{"compound": "1 ML H(fcc)/Ru(0001)", "system": "reaction Hf(NMe2)4 → Hf(NMe2)3* + NMe2* (Hf(NMe2)4 = tetrakis(dimethylamido)hafnium), 1.01 nm² cell, gas at 10 Pa", "method": "transition-state theory on r²SCAN+rVV10", "remark": "this method missed its lab check on sticking probabilities; a structure isn't fully relaxed; another reaction may be faster; crowded by its periodic images; from a constrained structure, not a true saddle; the product can fall back, so it assumes a further step that takes 1 s; with estimated vibrations", "log10(r_net / s⁻¹) per site at 150 °C, competing reactions neglected": -11.4, "log10(r_net / s⁻¹) per site at 250 °C, competing reactions neglected": -12.4, "log10(r_net / s⁻¹) per site at 350 °C, competing reactions neglected": -13.1, "log10(r_net / s⁻¹) per site at 450 °C, competing reactions neglected": -13.6}
{"compound": "clean (100) surface of TiN", "system": "reaction Y(MeCp)3 → Y(MeCp)2* + MeCp* (Y(MeCp)3 = tris(methylcyclopentadienyl)yttrium) at a full inhibitor layer of aniline (bound by aniline → C6H6N* + ½ H2; 4.5 per nm²), 1.78 nm² cell, gas at 10 Pa", "method": "transition-state theory on rev-vdW-DF2//r²SCAN+rVV10", "remark": "not checked against measurements; a surface atom is drawn up, over an unknown barrier; from a constrained structure, not a true saddle; its electronic state is in doubt; the final products' energy is unknown; with estimated vibrations", "log10(r_net / s⁻¹) per site at 150 °C, competing reactions neglected": -62.4, "log10(r_net / s⁻¹) per site at 250 °C, competing reactions neglected": -51.0, "log10(r_net / s⁻¹) per site at 350 °C, competing reactions neglected": -43.1}
{"compound": "OH-terminated amorphous HfO2 (6.7 OH nm⁻²)", "system": "reaction [C6H6O3P]* + HfCl4 → Cl* + [C6H6O3P]HfCl3* at a full inhibitor layer of phenylphosphonic acid (bound by PhPO3H2 + OH* → PC6H5O3* + H* + H2O; 3.3 per nm²), 1.19 nm² cell, gas at 10 Pa", "method": "transition-state theory on optB88-vdW//r²SCAN+rVV10", "remark": "not checked against measurements; from a constrained structure, not a true saddle; in the adsorbed product the ligand only bridges to the surface; one patch of a glass that a learned potential made; the product can fall back, so it assumes a further step that takes 1 s; the top may be a constrained point on the way into the layer; the top of the way in, as none of the reaction's own was located; with estimated vibrations", "log10(r_net / s⁻¹) per site at 150 °C, competing reactions neglected": 2.2, "log10(r_net / s⁻¹) per site at 250 °C, competing reactions neglected": -1.0, "log10(r_net / s⁻¹) per site at 350 °C, competing reactions neglected": -3.2}
{"compound": "OH-terminated amorphous SiO2 (4.1 OH nm⁻²)", "system": "reaction O-[C3H9Si]* + Si(NCO)4 → O-Si(NCO)3* + [C3H9Si]NCO at a full inhibitor layer of (dimethylamino)trimethylsilane (bound by SiMe3(NMe2) + H* → SiC3H9* + C2H7N; 2.8 per nm²), 1.45 nm² cell, gas at 10 Pa", "method": "transition-state theory on r²SCAN+rVV10", "remark": "not checked against measurements; an unconfirmed saddle; one patch of a glass that a learned potential made; the separated products may be too high; the slab has a lower form; with estimated vibrations", "log10(r_net / s⁻¹) per site at 150 °C, competing reactions neglected": -24.5, "log10(r_net / s⁻¹) per site at 250 °C, competing reactions neglected": -20.5, "log10(r_net / s⁻¹) per site at 350 °C, competing reactions neglected": -17.8}
{"compound": "OH-terminated amorphous TiO2 (4.1 OH nm⁻²)", "system": "reaction O-[C3H9Si]* + TiCl4 → O-TiCl3* + [C3H9Si]Cl at a full inhibitor layer of (dimethylamino)trimethylsilane (bound by SiMe3(NMe2) + H* → SiC3H9* + C2H7N; 3.4 per nm²), 1.46 nm² cell, gas at 10 Pa", "method": "transition-state theory on r²SCAN+rVV10", "remark": "not checked against measurements; one patch of a glass that a learned potential made; with estimated vibrations", "log10(r_net / s⁻¹) per site at 150 °C, competing reactions neglected": -6.0, "log10(r_net / s⁻¹) per site at 250 °C, competing reactions neglected": -5.1, "log10(r_net / s⁻¹) per site at 350 °C, competing reactions neglected": -4.4}
{"compound": "clean Cu(100)", "system": "reaction MoCl5 → MoCl4* + Cl* at a full inhibitor layer of (dimethylamino)trimethylsilane (bound by SiMe3(NMe2) → SiC5H14N* + ½ H2; 2.0 per nm²), less one molecule per cell,, 1.01 nm² cell, gas at 10 Pa", "method": "transition-state theory on rev-vdW-DF2//r²SCAN+rVV10", "remark": "not checked against measurements; the product can fall back, so it assumes a further step that takes 1 s; with estimated vibrations", "log10(r_net / s⁻¹) per site at 250 °C, competing reactions neglected": -1.0, "log10(r_net / s⁻¹) per site at 400 °C, competing reactions neglected": -0.6, "log10(r_net / s⁻¹) per site at 550 °C, competing reactions neglected": -0.4}
{"compound": "Si(100)-(2×1), with one H on each dimer atom, carrying the product of Si-H* + Ru(tmm)(CO)3 → Si-Ru(CO)3(tmm·H)*", "system": "reaction Ru(CO)3(tmm·H)* + H2 → Ru(CO)2(tmm·H)(H2)* + CO, 1.18 nm² cell, gas at 10 Pa", "method": "transition-state theory on rev-vdW-DF2//r²SCAN+rVV10", "remark": "not checked against measurements; from a constrained structure, not a true saddle; the precursor's own reaction is doubtful; with estimated vibrations", "log10(r_net / s⁻¹) per site at 150 °C, competing reactions neglected": -13.1, "log10(r_net / s⁻¹) per site at 250 °C, competing reactions neglected": -9.9, "log10(r_net / s⁻¹) per site at 350 °C, competing reactions neglected": -7.8, "log10(r_net / s⁻¹) per site at 450 °C, competing reactions neglected": -6.2}
{"compound": "bare W(110)", "system": "reaction Hf(OiPr)4 → C12H27HfO4* + H* (by C-H scission; Hf(OiPr)4 = tetraisopropoxohafnium) at a full inhibitor layer of aniline (bound by aniline → C6H6N* + ½ H2; 2.7 per nm²), 1.48 nm² cell, gas at 10 Pa", "method": "transition-state theory on r²SCAN+rVV10", "remark": "not checked against measurements; assumes that the H is carried off; with estimated vibrations", "log10(r_net / s⁻¹) per site at 150 °C, competing reactions neglected": -4.5, "log10(r_net / s⁻¹) per site at 250 °C, competing reactions neglected": -4.8, "log10(r_net / s⁻¹) per site at 350 °C, competing reactions neglected": -5.1}
{"compound": "OH-terminated amorphous Al2O3 (7.2 OH nm⁻²)", "system": "reaction O-H* + RuO4 → O-RuO3(OH)*, 1.11 nm² cell, gas at 10 Pa", "method": "transition-state theory on optB88-vdW//r²SCAN+rVV10", "remark": "r2SCAN+rVV10 missed its lab check on sticking probabilities; includes a surface proton's move; one patch of a glass that a learned potential made; the product can fall back, so it assumes a further step that takes 1 s; the slab has a lower form", "log10(r_net / s⁻¹) per site at 150 °C, competing reactions neglected": -10.3, "log10(r_net / s⁻¹) per site at 250 °C, competing reactions neglected": -11.0, "log10(r_net / s⁻¹) per site at 350 °C, competing reactions neglected": -11.4, "log10(r_net / s⁻¹) per site at 450 °C, competing reactions neglected": -11.7}
{"compound": "clean Mo(110)", "system": "reaction [C2H5S]* + Mo(CO)6 → [C2H5S]Mo(CO)5* + CO at a full inhibitor layer of diethyl sulfide (bound by Et2S → C2H5S* + C2H5*; 2.6 per nm²), 1.54 nm² cell, gas at 10 Pa", "method": "transition-state theory on optB88-vdW//r²SCAN+rVV10", "remark": "not checked against measurements; from a constrained structure, not a true saddle; with estimated vibrations", "log10(r_net / s⁻¹) per site at 150 °C, competing reactions neglected": -9.1, "log10(r_net / s⁻¹) per site at 250 °C, competing reactions neglected": -8.1, "log10(r_net / s⁻¹) per site at 350 °C, competing reactions neglected": -7.3}
{"compound": "amorphous Si3N4 with 4.3 NH2 and 4.3 NH per 100 Å² of surface", "system": "reaction [C6H5O]* + HfCl4 → Cl* + [C6H5O]HfCl3 at a full inhibitor layer of phenol (bound by phenol → C6H5O* + H*; 1.7 per nm²), less one molecule per cell,, 1.16 nm² cell, gas at 10 Pa", "method": "transition-state theory on optB88-vdW//r²SCAN+rVV10", "remark": "not checked against measurements; an unconfirmed saddle; its edge-sharing tetrahedra may be unusually reactive; one patch of a glass that a learned potential made; the slab has a lower form; with estimated vibrations", "log10(r_net / s⁻¹) per site at 150 °C, competing reactions neglected": -12.9, "log10(r_net / s⁻¹) per site at 250 °C, competing reactions neglected": -7.9, "log10(r_net / s⁻¹) per site at 350 °C, competing reactions neglected": -4.6}
{"compound": "bare NiAl(110)", "system": "reaction MoOCl4 → MoOCl3* + Cl*, 0.92 nm² cell, gas at 10 Pa", "method": "transition-state theory on rev-vdW-DF2//r²SCAN+rVV10", "remark": "this method missed its lab check on sticking probabilities; the product can fall back, so it assumes a further step that takes 1 s", "log10(r_net / s⁻¹) per site at 150 °C, competing reactions neglected": 2.8, "log10(r_net / s⁻¹) per site at 250 °C, competing reactions neglected": 2.2, "log10(r_net / s⁻¹) per site at 350 °C, competing reactions neglected": 1.8, "log10(r_net / s⁻¹) per site at 450 °C, competing reactions neglected": 1.5}
{"compound": "disordered RuO2 adlayer on Ru(0001) with surface OH coverage of 3.8 per nm² (model of native RuOx on Ru)", "system": "reaction O-H* + HfCl4 → O-HfCl3* + HCl at a full inhibitor layer of butanethiol (bound by BuSH + OH* → C4H9S* + H2O; 3.8 per nm²), less one molecule per cell,, 1.57 nm² cell, gas at 10 Pa", "method": "transition-state theory on rev-vdW-DF2//r²SCAN+rVV10", "remark": "not checked against measurements; its electronic state is in doubt; one patch of a glass that a learned potential made; the reference layer relaxed to a lower form; with estimated vibrations", "log10(r_net / s⁻¹) per site at 150 °C, competing reactions neglected": 1.9, "log10(r_net / s⁻¹) per site at 250 °C, competing reactions neglected": 2.2, "log10(r_net / s⁻¹) per site at 350 °C, competing reactions neglected": 1.6}
{"compound": "native oxide of tungsten, modeled as amorphous WO3 with 4.1 OH per nm²", "system": "reaction C5H13O2Si* + H* → C3H8 + C2H6O2Si* at a full inhibitor layer of trimethoxy(propyl)silane (bound by Si(nPr)(OMe)3 + H* → SiC5H13O2* + CH4O; 2.0 per nm²), 1.46 nm² cell", "method": "transition-state theory on rev-vdW-DF2//r²SCAN+rVV10", "remark": "r2SCAN+rVV10 missed its lab check on layers' densities and losses; a higher saddle may lie on the way; a lower path may exist; a structure isn't fully relaxed; one patch of a glass that a learned potential made; with estimated vibrations", "log10(r_net / s⁻¹) per site at 150 °C, competing reactions neglected": -10.8, "log10(r_net / s⁻¹) per site at 250 °C, competing reactions neglected": -6.4, "log10(r_net / s⁻¹) per site at 350 °C, competing reactions neglected": -3.4, "log10(r_net / s⁻¹) per site at 450 °C, competing reactions neglected": -1.2}
{"compound": "Si0.5Ge0.5(100) with OH on each dimer's Si and H on its Ge, on alternate sides of the row", "system": "reaction O-H* + Hf(NMe2)4 → O-Hf(NMe2)3* + HNMe2 (Hf(NMe2)4 = tetrakis(dimethylamido)hafnium), 1.22 nm² cell, gas at 10 Pa", "method": "transition-state theory on optB88-vdW//r²SCAN+rVV10", "remark": "r2SCAN+rVV10 missed its lab check on sticking probabilities; an upper limit; no saddle was found; one random arrangement of the alloy", "log10(r_net / s⁻¹) per site at 150 °C, competing reactions neglected": 4.1, "log10(r_net / s⁻¹) per site at 250 °C, competing reactions neglected": 4.1, "log10(r_net / s⁻¹) per site at 350 °C, competing reactions neglected": 4.0, "log10(r_net / s⁻¹) per site at 450 °C, competing reactions neglected": 4.0}